DFT results

- CoNi5 [P4/mmm, #123], (101) face, t_film = 4.8 Å: PBEsol+SOC work function 4.73 eV
- La2SnSe, (010) film, around 12 Å in thickness, indices relative to the ordered structure's axes: MGGAC work function 2.68 eV
- ZrIn3 [I4/mmm, #139], (100) face, t_film = 6.3 Å: MS-B86bl work function 3.97 eV
- Sc8RuCu2 [C2/m, #12], (110) face, t_film = 4.5 Å: DFT (PBEsol) work function 3.00 eV
- Mn2FeCo [R3m, #160], (11-20) face, t_film = 3.6 Å: DFT (PBEsol) (remark: doubtful) work function 4.12 eV
- platinum monoboride (PtB) [P-3m1, #164], (11-20) face, t_film = 4.6 Å: HSE06 hybrid DFT (remark: doubtful) work function 5.23 eV
- SrPtAuSn2 [P4/nmm, #129], (100) face, t_film = 7.0 Å: r2SCAN meta-GGA (remark: doubtful: the cell's symmetry or starting geometry may have kept it from a lower structure) work function 3.89 eV
- RhAs [Pnma], (100) surface, 11.2 Å film: r2SCAN meta-GGA work function 4.99 eV
- gallium monoxide (GaO) [Imm2, #44], (110) face, t_film = 5.8 Å: r2SCAN+rVV10 work function 5.27 eV
- AuCu5 [Cmmm, #65], (100) face, t_film = 9.2 Å: r2SCAN meta-GGA (remark: doubtful: the k-mesh, or the interpolation on it, may be too coarse) work function 4.58 eV
- CrB-type YGe, (110) face, t_film = 3.9 Å: r2SCAN meta-GGA work function 2.61 eV
- Zr2AuAl2 [P4/mbm, #127], (100) face, t_film = 19.7 Å: HSE06 hybrid DFT work function 3.79 eV
- ZrMoN2 [Pnma], (010) surface, 7.6 Å film: DFT (PBEsol) work function 3.80 eV
- Pd8CuGe2 [Immm, #71], (001) face, t_film = 5.7 Å: DFT (PBEsol) work function 5.14 eV
- Sc2Pt5Zn [Pbam, #55], (100) face, t_film = 5.6 Å: HSE06 hybrid DFT work function 3.84 eV
- GdCuIn [P-62m, #189], (10-10) face, t_film = 19.2 Å: DFT (PBEsol) work function 3.18 eV